First-principles data

sliding vdW homobilayer of GaS (0° twist, initial stacking AbbA BccB, final stacking AbbA CaaC), stacking listed bottom to top, anions in uppercase by optB86b-vdW (remark: not checked against measurements; sensitive to the choice of valence shells) → interlayer E_bind 19.13 meV Å⁻², sliding energy barrier 13.56 meV per unit cell, interlayer sliding barrier per unit area 1.213 meV Å⁻², ideal interlayer shear strength 294 MPa
a 3-layer stack of MoS2 in AbA BcB CbC stacking, sites lettered from the bottom, anions in capitals by r2SCAN+rVV10 (remark: not checked against measurements) → per-interface interlayer cohesive energy 22.02 meV Å⁻², out-of-plane potential difference (top minus bottom, in vacuum) -55.5 mV, vertical 2D polarization (up is positive) -0.491 pC/m
5-layer stack of WS2 in AbA CaC AbA BaB AcA stacking, stacking listed bottom to top, anions in uppercase by r2SCAN+rVV10 (remark: not checked against measurements) → per-interface interlayer cohesive energy 22.42 meV Å⁻², out-of-plane potential difference (top minus bottom, in vacuum) -55.2 mV, vertical 2D polarization (up is positive) -0.489 pC/m
bilayer of WSSe (Se-W-S from the bottom) on WSe2 sliding from AbA BcB to AbA CaC stacking, stacking written from the bottom layer up, anion sites capitalized, lattice mismatch fully accommodated by strain by rev-vdW-DF2 (remark: not checked against measurements; sensitive to the choice of valence shells) → interlayer adhesion energy in AbA CaC stacking 22.21 meV Å⁻², sliding barrier E_b from the AbA CaC state 15.49 meV per unit cell, area-normalized sliding barrier from the AbA CaC state 1.678 meV Å⁻², sliding barrier (out of AbA BcB stacking) 15.24 meV per unit cell, peak interfacial shear stress for layers sliding out of the AbA CaC configuration 450 MPa